Simulation summary

monoclinic TlGa2(BO3)3 (space group Cc) | r2SCAN+rVV10 | net spin moment: 0.00 μB per atom
orthorhombic BaCaSiO4 (space group Pnma), (100) face | DFT (r2SCAN) (remark: perhaps lowered by a distortion) | surface energy σ: 0.85 J/m^2
Sr2GaTaO6 (space group I4/m), neutral O vacancy | DFT (r2SCAN) | total magnetic moment difference (cell with one vacancy minus perfect cell): 0.00 μB
SrBe4O5 (space group C2) | DFT (r2SCAN) | modulus of elasticity in shear: 87 GPa | Young's modulus E: 218 GPa
triclinic Ge2Ir2O3 (space group P-1) | DFT (r2SCAN) | net spin moment: 0.00 μB per atom
tetragonal Mg5O4Te (space group P-421m) | G0W0 with the Bethe-Salpeter equation (from r2SCAN) | calculated optical band gap (G0W0-BSE): 2.99 eV | lowest G₀W₀-BSE excitation energy at Q = 0: 3.02 eV | calculated excitonic binding energy entering the optical bandgap: 0.26 eV
Cs5Na13(BO3)6 (space group P1) | DFT (r2SCAN) | formation energy per atom: -2.12 eV per atom
TaMnB (space group Pnma) | DFT (r2SCAN) | net spin moment: 0.00 μB per atom
monoclinic Li4Cr2Si3O10 (space group C2/c) | r2SCAN+U | bulk modulus K: 80 GPa
tetragonal CdIn2ZrS6 (space group I41md) | r2SCAN+rVV10 | atomic volume: 23.5 Å³ per atom
orthorhombic PbZrO4 (space group Cmmm), neutral O vacancy (V_O), O-rich | DFT (r2SCAN) | ΔEf: 2.66 eV
monoclinic PbAs2O6 (space group P21/m) | DFT (r2SCAN) | atomic volume: 13.2 Å³ per atom
Ca2RuCl6 (space group C2/m) | hybrid DFT (HSE06) | calculated direct band gap: 3.48 eV
tetragonal V4SiSb2 (space group I4/mcm), (110) face | DFT-PBEsol | work function: 4.80 eV
Heusler ScPt2Al | DFT-PBEsol | formation energy per atom: -1.11 eV per atom
triclinic Bi12HfO20 (space group P1) | DFT (r2SCAN) | formation energy per atom: -1.46 eV per atom
orthorhombic BaNb2O4 (space group Pbcm), gap: HSE06, wavelength: 589, thickness: 500 | r2SCAN with independent particles and HSE06's gap, where absorption reaches 1 per μm (remark: by direct transitions alone, 0.13 eV above the indirect gap) | threshold energy hν for an absorption coefficient of 1 per micron: 1.59 eV
Ta2Al2GeSi (space group Amm2) | DFT (r2SCAN) | calculated band gap: 0.00 eV
tetragonal Li5SbTe (space group P4/mmm), (100) face | r2SCAN+rVV10 | surface energy σ: 0.56 J/m^2
SmPaO4 (space group I41/amd) | DFT (r2SCAN) | modulus of elasticity in shear: 82 GPa | Young's modulus E: 216 GPa
trigonal Bi2RuSbO6(SeO4)2 (space group P-31c) | hybrid DFT (HSE06) | calculated band gap: 1.94 eV
tetragonal KCdAs (space group P4/nmm), neutral Cd vacancy (V_Cd) | r2SCAN+rVV10 | total magnetic moment difference (cell with one vacancy minus perfect cell): 0.00 μB
hexagonal Hf4AsN4Te (space group P-6m2) | DFT (r2SCAN) | modulus of elasticity in shear: 64 GPa | Young's modulus E: 169 GPa
orthorhombic SrCu2GeSe4 (space group Ama2), (100) face | DFT (r2SCAN) | surface energy σ: 0.50 J/m^2
SrCa(O2)2 (space group P2/c) | DFT (r2SCAN) | modulus of elasticity in shear: 47 GPa | Young's modulus E: 119 GPa
monoclinic ZrSi3S8 (space group P21) | r2SCAN+rVV10 | density ρ: 2.55 g/cm³ | energy above the lowest-energy combination of other phases: 21 meV atom⁻¹ | cohesive energy (E_coh): 4.75 eV per atom
tetragonal Mg12Sb3AsN4 (space group P4/mmm), face: (1 1 0) | a search for surface states (r2SCAN+rVV10) | calculated part of the energy gap Eg taken up by surface states: 1.38 eV
orthorhombic ordered LiMg0.4Cd0.4Zn0.2TeBr (space group Pmm2) | GLLB-SC | electronic band gap (DFT, GLLB-SC): 2.78 eV
monoclinic ordered ZnIn0.5Al0.5AsS (space group P21), (100) face | DFT (r2SCAN) | ionization energy: 5.22 eV
Ge3MoTe3O2F16 (space group C2) | r2SCAN+rVV10 | formation energy per atom: -2.27 eV per atom
Zr30In4BCBi18 (space group P31m), no spin | DFT (r2SCAN) | density ρ: 9.51 g/cm³ | cohesive energy (E_coh): 4.85 eV per atom | electronic density of states at the Fermi level N(EF): 0.44 per eV per atom
AuGaF8 (space group P-1) | r2SCAN+rVV10 | formation energy per atom: -1.75 eV per atom